* CuF₂, 2D sheet, keeping the AgF₂ lattice: DFT (PBEsol) density of states N(E) averaged over approximately E_F ± 0.4 eV 0.273 states/eV per atom, near-E_F spin polarization -35.14 %, highest spin moment of any atom 0.649 Bohr magnetons